Computed values

Cd6S3Se2Te (Cm) (+1.6% uniaxial strain along [010], other dimensions held) was studied in DFT-PBEsol, where its mean distance to the nearest neighbour equals 2.588 Å, its shortest distance from Te to its first shell of neighbours equals 2.767 Å and its longest distance from Te to its first shell of neighbours equals 2.799 Å.